Formula	Space group	System	Functional	Remark	Result	measured
SiGe	Cc	-	optB88-vdW	-	theoretical smallest direct gap 0.760 eV	-
ordered Hf0.5Zr0.5GeO4	C222	-	DFT (PBEsol)	-	energy of formation -2.60 eV per atom	-
ordered Hf0.25Ti0.5Zr0.25O2	Pmm2	sheared by +5.4% between the [010] and [001] axes	SevenNet-0 (machine-learned potential)	-	energy relative to the unstrained cell 3.682 meV/atom; shear stress 1.753 GPa	-
ordered PdGe0.25Si0.75	Pm	-3% equibiaxial strain in (010)	r2SCAN meta-GGA	-	volume 14.8 Å³ per atom	-
PbCdTe2	Cm	-	DFT-LDA	doubtful: it includes the strain energy of another functional's geometry	energy of formation -0.15 eV per atom	-
KMgYN2	P-4m2	external pressure of 3 GPa	DFT (PBE)	-	volume 20.5 Å³ per atom	-
MgGeN2	P3m1	+0.5% equibiaxial strain in (0001)	DFT (PBEsol)	-	lattice constant a 3.225 Å; lattice constant c 5.356 Å; density 4.300 g/cm³; mean distance to the nearest neighbour 1.879 Å; longest distance from N to its first shell of neighbours 2.148 Å; strain normal to the (0001) plane -0.242 %	unstrained MgGeN2 (Pna21): density = 4.41 g/cm³ (X-ray density, X-ray powder diffraction)
PdCdIn8	C222	-	SevenNet-l3i5 (machine-learned potential)	-	energy of formation -0.13 eV per atom	-